Computed values

Nb2PdS6 in #12 by r2SCAN+SOC (remark: The undoped crystal's own electrons and holes change the coefficient by 10 μV/K or more up to 10²⁰ per cm³ at 300 K, up to 10²⁰ at 600 K and up to 10²¹ at 900 K, and the second set's often at heavier doping and lower temperature too. Those values, of which some even have their sign reversed, hang on the overlap, and on giving electrons and holes the same relaxation time. r2SCAN can close a real gap. HSE06 gives these bands a gap of 0.01 eV) -> S (undoped, third-best conducting axis, 300 K) -51 μV/K, S (undoped, third-best conducting axis, 600 K) -103 μV/K, S (undoped, third-best conducting axis, 900 K) -119 μV/K
Ca2BiIrO8 in #65 by r2SCAN+SOC (remark: The undoped crystal's own electrons and holes change the coefficient by 10 μV/K or more up to 10¹⁹ per cm³ at 600 K and up to 10²⁰ at 900 K, and the second set's often at heavier doping and lower temperature too. Those values hang on the gap, and on giving electrons and holes the same relaxation time. r2SCAN usually makes a gap too narrow. HSE06 gives these bands a gap of 1.25 eV) -> intrinsic a-axis thermopower at 300 K 506 μV/K, intrinsic a-axis thermopower at 600 K 342 μV/K, intrinsic a-axis thermopower at 900 K 254 μV/K, undoped b-axis Seebeck coefficient at 300 K -455 μV/K, undoped b-axis Seebeck coefficient at 600 K -184 μV/K, undoped b-axis Seebeck coefficient at 900 K -78 μV/K
HfBe5 in P6/mmm by HSE06+SOC -> Seebeck coefficient α at 300 K without doping 10 μV/K, Seebeck coefficient α at 600 K without doping 16 μV/K, Seebeck coefficient α at 900 K without doping 19 μV/K
SrCd2Sb2 in P-3m1 by HSE06+SOC -> intrinsic a-axis thermopower at 300 K -314 μV/K, intrinsic a-axis thermopower at 600 K -256 μV/K, intrinsic a-axis thermopower at 900 K -200 μV/K, thermopower S (undoped, c direction, 300 K) 584 μV/K, thermopower S (undoped, c direction, 600 K) 493 μV/K, thermopower S (undoped, c direction, 900 K) 399 μV/K
Cu2SO4 in #70 by r2SCAN+SOC -> Seebeck coefficient α at 900 K without doping -613 μV/K
orthorhombic black P by r2SCAN+SOC (remark: The undoped crystal's own electrons and holes change the coefficient by 10 μV/K or more up to 10¹⁹ per cm³ at 300 K, up to 10¹⁹ at 600 K and up to 10²⁰ at 900 K, and the second set's often at heavier doping and lower temperature too. Those values, of which some even have their sign reversed, hang on the gap, and on giving electrons and holes the same relaxation time. r2SCAN can close a real gap. HSE06 gives these bands a gap of 0.41 eV) -> intrinsic a-axis thermopower at 300 K 34 μV/K, intrinsic a-axis thermopower at 600 K -91 μV/K, intrinsic a-axis thermopower at 900 K -134 μV/K, undoped b-axis Seebeck coefficient at 300 K -81 μV/K, undoped b-axis Seebeck coefficient at 600 K -88 μV/K, undoped b-axis Seebeck coefficient at 900 K -78 μV/K
AgZnInSe3 in #8 by r2SCAN+SOC (remark: The undoped crystal's own electrons and holes change the coefficient by 10 μV/K or more up to 10¹⁹ per cm³ at 600 K and up to 10¹⁹ at 900 K, and the second set's often at heavier doping and lower temperature too. Those values, of which some even have their sign reversed, hang on the gap, and on giving electrons and holes the same relaxation time. r2SCAN usually makes a gap too narrow. HSE06 gives these bands a gap of 0.93 eV) -> intrinsic Seebeck coefficient along the direction of highest electrical conductivity at 300 K -235 μV/K, intrinsic Seebeck coefficient along the direction of highest electrical conductivity at 600 K -77 μV/K, intrinsic Seebeck coefficient along the direction of highest electrical conductivity at 900 K -29 μV/K, zero-doping Seebeck coefficient at 300 K in the second most conductive principal direction -593 μV/K, zero-doping Seebeck coefficient at 600 K in the second most conductive principal direction -306 μV/K, zero-doping Seebeck coefficient at 900 K in the second most conductive principal direction -224 μV/K
CaBi2Se4 in #166 by r2SCAN+SOC (remark: The undoped crystal's own electrons and holes change the coefficient by 10 μV/K or more up to 10¹⁸ per cm³ at 600 K and up to 10¹⁹ at 900 K, and the second set's often at heavier doping and lower temperature too. Those values, of which some even have their sign reversed, hang on the gap, and on giving electrons and holes the same relaxation time. r2SCAN usually makes a gap too narrow. HSE06 gives these bands a gap of 0.58 eV) -> Seebeck coefficient α at 300 K without doping -279 μV/K, Seebeck coefficient α at 600 K without doping -179 μV/K, Seebeck coefficient α at 900 K without doping -135 μV/K
TaTe4 in #124 by HSE06+SOC -> intrinsic a-axis thermopower at 300 K -14 μV/K, intrinsic a-axis thermopower at 600 K -28 μV/K, intrinsic a-axis thermopower at 900 K -37 μV/K, thermopower S (undoped, c direction, 300 K) 3 μV/K, thermopower S (undoped, c direction, 600 K) 6 μV/K, thermopower S (undoped, c direction, 900 K) 10 μV/K
TlScSe2 in R-3m by HSE06+SOC -> Seebeck coefficient α at 600 K without doping 388 μV/K, Seebeck coefficient α at 900 K without doping 250 μV/K
KP in P212121 by r2SCAN+SOC -> Seebeck coefficient α at 900 K without doping -351 μV/K
Ag4SiO4 in #86 by HSE06+SOC -> Seebeck coefficient α at 900 K without doping -355 μV/K
CsCl-type RuSi in Pm-3m by HSE06+SOC -> Seebeck coefficient α at 300 K without doping -9 μV/K, Seebeck coefficient α at 600 K without doping -14 μV/K, Seebeck coefficient α at 900 K without doping -14 μV/K
Hg2CdTe3 in #9 by HSE06+SOC -> Seebeck coefficient α at 300 K without doping -246 μV/K, Seebeck coefficient α at 600 K without doping -136 μV/K, Seebeck coefficient α at 900 K without doping -103 μV/K
vacancy-ordered double perovskite Rb2TiBr6 by r2SCAN+SOC -> Seebeck coefficient α at 900 K without doping 566 μV/K
Ag2HgGeTe2Se2 in #42 by r2SCAN+SOC (remark: The undoped crystal's own electrons and holes change the coefficient by 10 μV/K or more up to 10¹⁹ per cm³ at 300 K, up to 10²⁰ at 600 K and up to 10²⁰ at 900 K, and the second set's often at heavier doping and lower temperature too. Those values, of which some even have their sign reversed, hang on the overlap, and on giving electrons and holes the same relaxation time. r2SCAN can close a real gap. HSE06 gives these bands a gap of 0.20 eV) -> thermopower S (undoped, c direction, 300 K) -80 μV/K, thermopower S (undoped, c direction, 600 K) -86 μV/K, thermopower S (undoped, c direction, 900 K) -94 μV/K